crystal  system  functional  remark  result
glassy InGaZnO4  Ga atom (bonded to 4 O; 2.41 Å from the defect) at an O vacancy holding one H (charge -1; as H on metal; the missing O was bonded to 1 In, 1 Ga and 1 Zn; nearest metals Ga at 1.7 Å, Zn at 1.7 Å, In at 2.4 Å, Ga at 2.6 Å and In at 2.9 Å)  r2SCAN  such values missed their lab check; a learned potential made the glass; it may ionize in a larger cell; metals trap two of the electrons, and in HSE06 such forms are almost never as stable as charge +1  C_Q (e²qQ/h) of ⁷¹Ga 18.3 MHz; asymmetry parameter η of the electric field gradient tensor 0.82
bare Mo(110)  band of the antisymmetric Mo-O stretch of O bonded to three Mo (the higher in wavenumber of 2 such; one mode per cell) at the reacting site after the step OH* → O* + H* (earlier: OH is adsorbed alone), 1.1 nm² cell  r2SCAN+rVV10  not checked against measurements; the product may have lower forms  IR intensity per cell with the field normal to the surface 0.0 km/mol
an extra Be atom in amorphous Ni50Ta50  relaxed from the largest voids, mean over sites  PBEsol on r2SCAN geometries  the same calculation in r2SCAN missed its lab check; a learned potential made the glass; single hops understate the barrier to diffusion  minimum migration energy for one hop 1.24 eV
O_i near the a-HfO2/a-InGa3Zn2O8 interface  depth 0.2 Å in a-InGa3Zn2O8 from interface 1, q = 0: 1 Hf, 1 O and 1 Zn neighbours, q = -2: 1 Hf, 1 In and 1 Zn neighbours  HSE06  one site in one model; a metastable level; includes a wider rearrangement of the stack; the defect moves or rebonds away from this site; not converged with the cell's size; its depth differs with its charge; this method missed its lab check; includes rebonding  ε_vert(-1→-2) − E_VBM(a-InGa3Zn2O8) 3.85 eV; reorganization energy in the final charge state, q = -1 → -2 2.10 eV; ΔQ = (Σ m_i ΔR_i²)^½ between charge states -1 and -2 22.1 amu^½ Å